crystal & symmetry & method & result \\
\hline
MgXe2 & P4/nmm, tetragonal & r²SCAN+rVV10 & Xe-5p N(EF) per eV per Xe atom 0.001 \\
CrTa2Te2Se4 & Pc, monoclinic & r²SCAN+rVV10 & dNN(Ta–Se) 2.60 Å; dNN(Cr–Te) 2.68 Å \\
GaTiVO6 (gallium titanium vanadium oxide) & P42nm, tetragonal & r²SCAN shifted to the HSE06 gap & calculated absorption onset relative to the band gap 0.46 eV; E_onset (direct absorption, α = 10/μm) 3.11 eV; direct absorption coefficient at 589 nm 0.00 per μm; ideal solar cell efficiency for a 0.5 μm thick absorber with direct absorption only 6.4 % \\
Ba2CuTeO6 & C2/m, monoclinic & HSE06 & calculated minimum direct energy gap 3.47 eV; calculated band gap including spin-orbit coupling 3.37 eV \\
Cs3SnS3 (cesium tin sulfide) & C2/c, monoclinic & r²SCAN+rVV10 & calculated energy gap 2.44 eV \\
Cr2TaO6 (chromium tantalum oxide) & P-31m, trigonal & r²SCAN+U & formation energy -2.56 eV/atom \\
CsGaH2 (cesium gallium hydride) & Pnma, orthorhombic & r2SCAN & electron effective mass along b 0.46 m₀; me*[001] 0.58 m₀; electron effective mass along a 1.1 m₀ \\
Pd-Ag-Bi compound Pd15AgBi4 & P4/mmm, tetragonal & r2SCAN & electron occupation of the 4d subshell per palladium atom 9.4; Pd 4d-band center vs. EF (occupied states) -2.73 eV; electron occupation of the 4d subshell per silver atom 9.8; Ag 4d-band center vs. EF (occupied states) -4.21 eV; electron occupation of the 6s subshell per bismuth atom 1.7; Bi 6s-band center vs. EF (occupied states) -11.46 eV \\
BaSb2P & C2/m, monoclinic & HSE06 & calculated minimum direct energy gap 0.81 eV; calculated band gap including spin-orbit coupling 0.26 eV; calculated SOC-corrected minimum direct gap 0.79 eV \\
AgNb4S8 (silver niobium sulfide) & R3m, rhombohedral & r²SCAN+rVV10 & bulk modulus (K) 48.6 GPa \\
CaMgZnGa2 & I-4m2 & r2SCAN & real part of the relative permittivity at 633 nm 3.1; Im(ε) at 633 nm 24 \\
Sc3Mg3IrGe2 (scandium magnesium iridium germanide) & P-62m, hexagonal & r2SCAN & electron occupation of the 4p subshell per germanium atom 3.8; Ge 4p-band center vs. EF (occupied states) -2.35 eV \\